Relaxed structures from a DFT study of Al on Zn's site at the threading mixed (a+c) dislocation in ZnO (P63mc)

They can include metastable forms and reference structures, such as a clean host or a free molecule. Learned potentials proposed many of the starting structures, and made any amorphous part.

The defect in the dipole's cell (AlO336Zn335), relaxed in r2SCAN:
672
Lattice="19.4025 -19.5811 2.2742 19.1206 19.5811 -3.3933 0 0 10.4225" pbc="T T T"
O 21.9 9.302 -1.96
O 17.101 12.106 -1.98
O 23.558 12.129 -1.987
O 20.351 12.107 -1.915
O 15.591 14.996 -1.894
Zn 28.36 7.491 -1.778
O 18.899 14.918 -1.797
O 22.139 14.93 -1.807
Zn 13.819 10.257 -1.644
Zn 26.733 10.254 -1.617
O 17.639 17.729 -1.577
O 20.866 17.72 -1.589
Zn 15.413 7.335 -1.508
Zn 26.884 4.749 -1.378
Zn 25.156 7.489 -1.433
Zn 17.026 10.202 -1.409
Zn 23.519 10.263 -1.388
Zn 15.469 13.068 -1.419
Zn 25.188 13.062 -1.403
Zn 18.694 7.412 -1.308
Zn 21.95 7.458 -1.284
Zn 20.283 10.227 -1.322
Zn 18.723 13.016 -1.278
Zn 21.967 13.042 -1.274
Zn 23.728 4.688 -1.157
Zn 17.263 15.827 -1.155
Zn 20.51 4.663 -1.11
Zn 20.527 15.828 -1.109
Zn 28.886 2.107 -1.041
Zn 35.745 0.902 -0.948
Zn 32.529 1.273 -0.939
Zn 25.732 1.932 -0.934
Zn 19.267 18.621 -0.872
Zn 19.35 1.898 -0.831
Zn 22.545 1.904 -0.846
Zn 30.632 -0.528 -0.737
O 32.929 4.797 -0.687
Zn 27.654 -0.816 -0.604
Zn 24.502 -0.882 -0.54
O 8.45 1.94 -0.516
O 11.65 1.881 -0.537
Zn 34.595 3.755 -0.433
O 7.217 4.707 -0.285
Zn 26.539 -3.668 -0.177
Zn 13.007 0.553 -0.223
Zn 29.798 -3.529 -0.114
O 10.547 4.619 -0.125
O 9.027 7.479 -0.077
O 31.65 -4.41 -0.049
Zn 3.649 0.918 0.038
Zn 6.847 0.931 0.014
Zn 10.026 0.874 -0.003
O 29.85 4.801 -0.003
Zn 17.026 -3.749 0.14
O 10.694 10.323 0.082
Zn 28.364 -6.428 0.174
Zn 5.583 3.734 0.249
O 12.301 7.373 0.179
O 28.257 7.547 0.187
Zn 8.829 3.71 0.308
Zn 31.57 4.084 0.392
O 13.953 4.393 0.351
Zn 7.36 6.539 0.439
O 13.88 10.247 0.352
O 26.66 10.302 0.351
Zn 31.614 -6.34 0.491
Zn 12.122 3.563 0.513
O 15.474 7.334 0.49
O 25.114 7.493 0.534
O 12.345 -4.73 0.635
O 26.846 4.719 0.588
Zn 10.588 6.458 0.61
Zn 29.932 6.659 0.61
O 17.059 10.22 0.579
O 23.483 10.288 0.584
O 15.517 13.101 0.578
O 25.125 13.119 0.57
Zn 15.578 -6.58 0.68
O 33.789 -1.733 0.735
O 18.718 7.399 0.677
O 21.945 7.449 0.692
O 20.282 10.242 0.657
O 18.732 13.053 0.705
O 21.939 13.084 0.703
O 10.744 -7.492 0.797
O 17.247 4.536 0.772
O 23.733 4.653 0.816
Zn 12.222 9.255 0.815
Zn 28.332 9.396 0.81
O 17.332 15.892 0.835
Zn 33.307 -3.647 0.915
O 28.984 1.988 0.936
O 20.527 4.62 0.873
Zn 13.822 6.309 0.943
O 20.521 15.887 0.872
Zn 14.047 -3.923 1.038
O 35.745 0.986 1.034
O 32.543 1.305 1.042
O 25.779 1.868 1.048
Zn 13.869 12.087 1.005
O 22.578 1.849 1.137
Zn 28.489 3.869 1.145
Zn 26.771 6.61 1.075
Zn 15.424 9.221 1.091
Zn 25.124 9.358 1.126
O 19.249 18.69 1.108
O 7.592 -7.467 1.184
Zn 12.424 -6.592 1.217
O 9.297 -4.69 1.209
O 30.529 -0.62 1.241
O 16.163 1.71 1.177
O 19.372 1.824 1.154
Zn 17.097 12.081 1.237
Zn 17.083 6.452 1.257
Zn 23.577 6.546 1.315
Zn 18.667 9.285 1.26
Zn 21.913 9.325 1.275
Zn 20.35 12.097 1.315
Zn 23.572 12.132 1.253
Zn 15.698 14.929 1.308
Zn 10.819 -9.343 1.396
O 24.549 -0.94 1.442
O 27.734 -0.895 1.399
Zn 35.472 -0.936 1.443
Zn 15.577 3.615 1.353
Zn 20.347 6.519 1.373
Zn 18.925 14.878 1.428
Zn 22.142 14.905 1.427
O 6.202 -4.634 1.473
O 11.326 -1.952 1.512
O 14.919 -1.385 1.545
O 18.12 -1.026 1.548
O 21.341 -0.961 1.482
Zn 18.897 3.717 1.548
Zn 25.357 3.757 1.458
O 34.514 3.859 1.523
Zn 32.435 -0.643 1.618
Zn 22.154 3.738 1.569
Zn 20.861 17.681 1.64
Zn 9.253 -6.575 1.701
O 8.163 -1.823 1.657
O 12.963 0.58 1.732
Zn 17.66 17.672 1.652
Zn 10.948 -3.842 1.761
O 23.33 -3.745 1.767
O 26.544 -3.726 1.807
O 29.551 -3.289 1.775
O 4.959 -1.831 1.757
Zn 24.203 0.967 1.844
Zn 27.441 1.071 1.761
Zn 30.732 1.668 1.826
Zn 34.209 1.944 1.823
O 20.125 -3.76 1.85
Zn 17.819 0.899 1.918
Zn 20.991 0.945 1.885
O 20.133 -14.892 2.044
O 23.353 -14.88 1.963
O 21.904 -6.547 2.027
O 25.144 -6.532 1.999
Al 29.28 -1.58 2.045
O 3.668 0.962 2.018
O 6.873 0.984 1.993
O 10.043 0.952 1.969
O 21.899 -12.116 2.116
O 25.148 -12.09 2.087
O 23.57 -9.325 2.099
O 26.839 -9.282 2.148
O 16.962 -3.886 2.1
Zn 7.826 -3.713 2.089
Zn 14.848 0.625 2.099
O 20.342 -9.345 2.208
O 18.694 -6.594 2.221
O 28.435 -6.418 2.17
Zn 4.634 -3.719 2.237
Zn 22.958 -1.844 2.192
Zn 26.14 -1.828 2.18
O 31.368 3.711 2.225
O 5.605 3.782 2.233
O 16.977 -14.835 2.255
O 18.692 -12.096 2.291
Zn 19.763 -1.86 2.262
Zn 13.046 -1.462 2.335
Zn 9.825 -0.974 2.343
O 8.871 3.78 2.298
Zn 19.845 -18.692 2.362
Zn 16.583 -1.976 2.364
Zn 6.585 -0.92 2.432
O 7.381 6.58 2.421
O 17.119 -9.329 2.483
O 31.719 -6.399 2.516
Zn 21.752 -4.646 2.517
Zn 24.945 -4.63 2.491
Zn 3.361 -0.935 2.488
O 12.203 3.67 2.517
Zn 21.766 -15.877 2.554
O 15.495 -12.068 2.623
O 15.49 -6.547 2.644
Zn 28.256 -4.476 2.571
Zn 33.062 4.646 2.589
O 10.631 6.5 2.597
O 29.855 6.545 2.575
Zn 18.582 -15.902 2.681
Zn 23.536 -13.054 2.682
Zn 25.204 -10.227 2.734
Zn 23.534 -7.444 2.671
Zn 26.78 -7.384 2.703
Zn 18.625 -4.696 2.701
Zn 11.728 1.735 2.683
Zn 2.07 1.855 2.745
Zn 5.278 1.884 2.71
Zn 8.488 1.873 2.716
Zn 20.325 -13.077 2.781
Zn 21.982 -10.267 2.774
Zn 28.432 -10.231 2.846
Zn 20.349 -7.473 2.79
O 12.273 9.273 2.812
O 28.263 9.328 2.776
O 13.922 -9.306 2.902
Zn 30.012 -7.364 2.943
O 13.845 -3.666 2.893
O 33.525 -3.574 2.949
Zn 7.233 4.676 2.94
O 13.876 6.313 2.946
Zn 17.155 -13.042 3.031
Zn 18.782 -10.257 2.965
O 26.7 6.529 3.043
O 13.901 12.139 3.004
O 12.315 -12.044 3.104
Zn 17.166 -7.467 3.086
O 28.364 3.718 3.113
Zn 10.529 4.574 3.087
Zn 9 7.466 3.141
O 15.46 9.219 3.086
O 25.084 9.32 3.095
O 12.334 -6.505 3.185
Zn 15.501 -4.659 3.192
O 17.117 6.417 3.246
O 18.685 9.269 3.243
O 17.123 12.091 3.227
O 23.562 12.128 3.224
Zn 15.599 -10.237 3.313
Zn 30.042 4.725 3.266
O 23.537 6.492 3.289
O 21.903 9.301 3.25
Zn 10.647 10.302 3.293
O 20.36 12.102 3.295
O 15.659 14.971 3.305
O 10.733 -9.277 3.363
Zn 32.085 -4.74 3.354
O 35.476 -0.861 3.422
O 15.642 3.537 3.36
O 25.279 3.68 3.429
O 20.343 6.475 3.352
Zn 12.238 7.356 3.388
Zn 28.36 7.496 3.436
O 18.924 14.91 3.415
O 22.15 14.927 3.405
Zn 14.004 -12.965 3.473
O 18.905 3.65 3.538
Zn 13.837 4.388 3.533
Zn 14.006 -7.463 3.551
O 32.432 -0.602 3.571
O 22.12 3.665 3.55
Zn 13.834 10.223 3.589
Zn 26.733 10.255 3.595
O 17.663 17.722 3.638
O 20.878 17.718 3.622
O 9.165 -6.5 3.669
O 10.806 -3.704 3.724
O 27.322 0.989 3.731
Zn 15.416 7.322 3.708
Zn 12.41 -10.204 3.764
O 29.202 -1.511 3.797
O 24.131 0.877 3.824
O 30.658 1.431 3.781
O 34.232 2.081 3.8
Zn 26.885 4.749 3.832
Zn 25.156 7.49 3.779
Zn 17.035 10.193 3.806
Zn 23.52 10.262 3.824
Zn 15.497 13.048 3.798
Zn 25.19 13.062 3.809
Zn 12.513 -4.673 3.885
O 17.778 0.825 3.895
O 20.944 0.863 3.864
Zn 18.695 7.407 3.904
Zn 21.949 7.458 3.929
Zn 20.286 10.224 3.891
Zn 18.734 13.01 3.936
Zn 21.972 13.041 3.938
Zn 10.843 -7.445 4.044
Zn 33.841 -1.836 3.951
Zn 17.209 4.588 3.984
O 7.738 -3.632 4.061
O 14.769 0.572 4.058
Zn 20.509 4.662 4.102
Zn 23.724 4.694 4.057
Zn 17.304 15.821 4.079
Zn 20.543 15.827 4.106
O 4.584 -3.654 4.213
O 19.713 -1.938 4.24
O 22.914 -1.921 4.171
O 26.112 -1.895 4.157
Zn 28.886 2.106 4.17
O 19.852 -18.639 4.343
O 16.585 -2.106 4.34
O 12.96 -1.327 4.298
O 9.734 -0.881 4.329
Zn 35.759 0.906 4.257
Zn 32.57 1.272 4.304
Zn 25.715 1.956 4.295
Zn 19.285 18.622 4.343
Zn 7.635 -7.451 4.431
O 6.516 -0.844 4.412
Zn 30.656 -0.499 4.45
Zn 16.148 1.846 4.388
Zn 19.349 1.896 4.381
Zn 22.541 1.905 4.367
O 21.77 -15.832 4.533
Zn 9.332 -4.718 4.457
O 21.714 -4.69 4.492
O 24.979 -4.657 4.475
O 3.316 -0.869 4.467
O 32.901 4.758 4.538
O 23.518 -7.447 4.649
O 28.354 -4.559 4.602
Zn 27.638 -0.748 4.642
O 18.562 -15.841 4.656
O 23.535 -13.019 4.659
O 21.957 -10.248 4.747
O 25.205 -10.212 4.714
O 26.792 -7.405 4.693
O 18.536 -4.759 4.667
Zn 6.204 -4.654 4.714
Zn 21.319 -0.893 4.71
Zn 24.506 -0.875 4.678
O 2.028 1.913 4.722
O 5.237 1.941 4.689
O 8.452 1.941 4.695
O 11.652 1.882 4.675
O 20.3 -13.04 4.755
O 28.465 -10.21 4.835
O 20.291 -7.487 4.759
Zn 11.247 -2.076 4.754
Zn 14.89 -1.305 4.777
Zn 18.104 -0.917 4.772
Zn 34.595 3.752 4.783
O 18.726 -10.252 4.933
O 30.097 -7.36 4.946
Zn 8.13 -1.875 4.888
O 7.218 4.707 4.926
O 17.095 -13.009 4.997
Zn 23.336 -3.682 4.994
Zn 26.59 -3.633 5.014
Zn 4.94 -1.867 4.988
Zn 13.008 0.553 4.988
Zn 18.274 -17.741 5.109
O 17.071 -7.509 5.053
O 15.345 -4.771 5.146
Zn 20.137 -3.682 5.085
O 10.549 4.62 5.087
O 9.027 7.475 5.133
Zn 23.391 -14.912 5.196
Zn 25.128 -6.476 5.233
Zn 3.653 0.919 5.249
Zn 6.849 0.932 5.225
Zn 10.027 0.875 5.208
O 29.866 4.772 5.229
Zn 20.194 -14.931 5.283
Zn 25.151 -12.095 5.315
O 15.509 -10.271 5.279
Zn 23.576 -9.296 5.333
Zn 21.911 -6.493 5.262
O 31.82 -4.519 5.254
O 10.693 10.314 5.288
O 13.891 -13.047 5.435
Zn 21.934 -12.119 5.354
Zn 26.81 -9.277 5.372
Zn 28.368 -6.461 5.356
Zn 29.967 -3.946 5.425
Zn 17.03 -3.75 5.352
O 12.304 7.378 5.39
O 28.264 7.536 5.401
Zn 17.066 -14.9 5.499
Zn 18.756 -12.114 5.535
Zn 20.377 -9.32 5.45
O 13.897 -7.517 5.515
Zn 18.733 -6.54 5.467
Zn 5.584 3.734 5.46
Zn 8.831 3.711 5.519
Zn 31.562 3.977 5.624
O 13.954 4.396 5.563
Zn 7.36 6.538 5.65
O 13.874 10.281 5.58
O 26.663 10.299 5.563
O 12.32 -10.262 5.729
Zn 17.183 -9.343 5.729
Zn 12.123 3.565 5.725
O 15.473 7.344 5.705
O 25.118 7.489 5.747
Zn 31.663 -6.496 5.811
O 12.347 -4.73 5.846
O 26.85 4.709 5.799
Zn 10.591 6.46 5.821
Zn 29.937 6.636 5.822
O 17.06 10.224 5.793
O 23.484 10.287 5.797
O 15.513 13.101 5.785
O 25.125 13.118 5.782
Zn 15.578 -12.129 5.874
Zn 15.579 -6.579 5.892
O 33.846 -1.743 5.945
O 18.719 7.401 5.89
O 21.947 7.448 5.904
O 20.282 10.244 5.87
O 18.727 13.054 5.918
O 21.937 13.085 5.915
O 10.745 -7.491 6.008
O 17.247 4.539 5.984
O 23.737 4.649 6.03
Zn 12.226 9.263 6.028
Zn 28.334 9.387 6.021
Zn 14.008 -9.354 6.149
O 28.965 1.96 6.145
O 20.528 4.62 6.085
O 17.28 15.88 6.064
O 20.503 15.885 6.087
Zn 14.048 -3.922 6.249
Zn 33.454 -3.656 6.218
O 35.761 0.993 6.243
Zn 13.822 6.312 6.155
Zn 13.832 12.154 6.238
Zn 12.421 -12.104 6.348
O 32.578 1.308 6.273
O 22.577 1.846 6.349
O 25.782 1.858 6.276
Zn 26.773 6.601 6.284
Zn 15.415 9.239 6.302
Zn 25.125 9.356 6.337
O 19.235 18.686 6.321
O 7.594 -7.466 6.396
Zn 12.426 -6.592 6.428
O 9.299 -4.69 6.42
O 30.615 -0.621 6.377
O 16.163 1.711 6.388
O 19.372 1.824 6.366
Zn 28.483 3.839 6.358
Zn 17.081 6.457 6.469
Zn 23.579 6.543 6.527
Zn 18.665 9.288 6.473
Zn 21.913 9.325 6.487
Zn 17.087 12.088 6.451
Zn 20.346 12.1 6.527
Zn 23.57 12.132 6.464
Zn 15.603 14.928 6.532
Zn 10.821 -9.342 6.609
O 27.702 -0.924 6.602
Zn 15.578 3.616 6.565
Zn 20.347 6.52 6.584
Zn 18.896 14.882 6.64
Zn 22.131 14.907 6.639
O 6.206 -4.635 6.685
O 11.327 -1.952 6.723
O 21.339 -0.964 6.692
O 24.542 -0.953 6.658
Zn 35.511 -0.923 6.66
Zn 25.361 3.75 6.675
O 34.522 3.865 6.738
O 14.92 -1.385 6.756
O 18.12 -1.027 6.759
Zn 32.483 -0.667 6.829
Zn 18.897 3.718 6.76
Zn 22.155 3.736 6.781
Zn 9.255 -6.575 6.913
O 8.165 -1.823 6.868
O 12.964 0.58 6.943
Zn 17.642 17.667 6.861
Zn 20.852 17.681 6.852
Zn 10.95 -3.842 6.973
O 23.351 -3.749 6.977
O 26.619 -3.744 6.999
O 4.965 -1.831 6.969
Zn 27.444 1.011 6.976
Zn 30.697 1.501 6.991
O 18.234 -17.669 7.085
O 20.134 -3.762 7.062
Zn 17.819 0.899 7.129
Zn 20.99 0.943 7.096
Zn 24.2 0.956 7.053
Zn 34.233 1.952 7.051
O 23.353 -14.881 7.174
O 21.906 -6.548 7.237
O 25.153 -6.535 7.212
O 3.672 0.962 7.23
O 6.875 0.984 7.204
O 10.045 0.951 7.18
O 20.133 -14.89 7.255
O 21.898 -12.114 7.327
O 25.146 -12.095 7.296
O 23.57 -9.324 7.31
O 28.425 -6.492 7.339
O 16.966 -3.887 7.312
Zn 7.829 -3.713 7.301
O 29.97 -3.698 7.34
Zn 29.376 -1.745 7.323
Zn 14.849 0.625 7.31
O 20.34 -9.344 7.419
O 26.833 -9.3 7.356
O 18.694 -6.596 7.433
Zn 4.641 -3.719 7.45
Zn 22.954 -1.851 7.405
Zn 26.153 -1.838 7.384
O 5.607 3.782 7.444
O 16.973 -14.835 7.464
O 18.688 -12.096 7.501
Zn 19.762 -1.862 7.473
Zn 13.047 -1.462 7.546
O 31.377 3.672 7.474
O 8.873 3.78 7.509
Zn 19.853 -18.69 7.573
Zn 16.583 -1.978 7.576
Zn 9.826 -0.974 7.554
Zn 6.589 -0.919 7.644
O 7.382 6.579 7.632
O 17.113 -9.334 7.695
Zn 21.765 -4.646 7.726
Zn 24.978 -4.626 7.688
Zn 3.369 -0.934 7.7
O 12.205 3.67 7.729
Zn 21.766 -15.876 7.765
O 15.482 -12.082 7.839
O 31.689 -6.375 7.778
Zn 28.223 -4.578 7.826
Zn 33.05 4.648 7.785
O 10.632 6.5 7.808
O 29.854 6.538 7.788
Zn 18.581 -15.899 7.891
Zn 23.534 -13.056 7.893
Zn 25.198 -10.235 7.947
Zn 23.538 -7.441 7.883
Zn 26.773 -7.411 7.934
O 15.489 -6.549 7.856
Zn 18.63 -4.697 7.911
Zn 11.73 1.735 7.894
Zn 5.281 1.885 7.922
Zn 8.489 1.873 7.927
Zn 20.323 -13.075 7.992
Zn 21.981 -10.265 7.984
Zn 20.351 -7.472 8.002
Zn 2.076 1.856 7.958
O 12.267 9.275 8.023
O 28.262 9.325 7.987
Zn 28.432 -10.236 8.058
O 13.919 -9.309 8.114
O 13.846 -3.667 8.104
Zn 17.151 -13.043 8.243
Zn 18.781 -10.257 8.176
Zn 30.005 -7.377 8.178
O 33.427 -3.594 8.197
Zn 7.234 4.675 8.151
O 13.876 6.316 8.158
O 13.857 12.182 8.234
O 12.31 -12.051 8.313
Zn 17.165 -7.471 8.297
Zn 31.635 -4.455 8.349
O 28.353 3.701 8.328
Zn 10.531 4.574 8.298
O 26.699 6.525 8.253
O 15.448 9.234 8.296
O 25.083 9.319 8.306
O 12.333 -6.507 8.396
Zn 15.503 -4.661 8.403
Zn 9.002 7.466 8.352
Zn 15.593 -10.247 8.524
Zn 30.037 4.708 8.454
O 17.114 6.423 8.457
O 23.538 6.488 8.5
O 18.678 9.275 8.456
Zn 10.647 10.311 8.507
O 10.734 -9.28 8.575
O 35.454 -0.863 8.637
O 15.643 3.539 8.571
O 25.284 3.667 8.647
O 20.342 6.477 8.564
Zn 12.238 7.36 8.599
Zn 13.988 -12.995 8.679
O 18.905 3.652 8.749
Zn 13.839 4.391 8.744
Zn 14.005 -7.467 8.763
O 32.402 -0.622 8.792
O 22.12 3.664 8.761
O 9.165 -6.502 8.88
O 10.805 -3.705 8.936
Zn 12.409 -10.214 8.976
O 24.133 0.871 9.034
O 27.351 0.93 8.963
O 30.604 1.334 8.96
O 34.211 2.077 9.027
Zn 12.513 -4.674 9.096
O 17.778 0.827 9.106
O 20.945 0.865 9.075
Zn 33.82 -1.852 9.159
Zn 17.209 4.593 9.194
Zn 10.842 -7.447 9.255
O 7.735 -3.632 9.272
O 29.27 -1.823 9.298
O 14.769 0.573 9.27
O 4.577 -3.655 9.426
O 22.906 -1.922 9.384
O 26.103 -1.916 9.369
O 19.71 -1.937 9.45
O 12.959 -1.326 9.509
O 9.732 -0.882 9.54
O 19.86 -18.639 9.555
Zn 7.635 -7.453 9.642
O 16.584 -2.105 9.552
O 6.512 -0.845 9.624
Zn 16.147 1.848 9.599
O 21.772 -15.831 9.745
Zn 9.331 -4.719 9.669
O 21.698 -4.695 9.699
O 24.935 -4.672 9.668
O 3.309 -0.871 9.68
O 28.221 -4.625 9.79
O 18.566 -15.837 9.866
O 23.535 -13.02 9.871
O 25.204 -10.216 9.927
O 23.511 -7.453 9.86
O 26.788 -7.414 9.921
O 18.53 -4.76 9.877
Zn 6.201 -4.655 9.926
Zn 21.314 -0.891 9.922
O 2.022 1.911 9.935
O 5.234 1.94 9.9
O 20.3 -13.039 9.966
O 21.955 -10.25 9.958
O 28.466 -10.213 10.047
O 20.288 -7.489 9.971
Zn 11.246 -2.077 9.966
Zn 14.889 -1.304 9.989
Zn 18.101 -0.915 9.983
O 18.726 -10.251 10.144
Zn 8.127 -1.876 10.099
O 17.097 -13.006 10.208
O 30.069 -7.361 10.176
Zn 23.315 -3.686 10.206
Zn 4.936 -1.868 10.2
Zn 18.286 -17.736 10.322
O 17.07 -7.509 10.264
Zn 20.128 -3.682 10.295
Zn 23.393 -14.913 10.408
Zn 25.123 -6.481 10.439
O 15.343 -4.772 10.357
Zn 20.198 -14.93 10.495
Zn 25.152 -12.098 10.528
O 15.509 -10.269 10.489
Zn 23.576 -9.299 10.544
Zn 21.908 -6.494 10.473
O 13.889 -13.043 10.641
Zn 21.935 -12.119 10.565
Zn 26.811 -9.281 10.584
Zn 17.073 -14.894 10.713
Zn 18.758 -12.112 10.747
Zn 20.377 -9.321 10.661
O 13.896 -7.517 10.727
Zn 18.731 -6.54 10.677
O 12.319 -10.265 10.941
Zn 17.183 -9.343 10.939
Zn 15.575 -12.129 11.08
Zn 14.007 -9.355 11.359
Zn 12.419 -12.108 11.56
O 18.223 -17.672 12.299
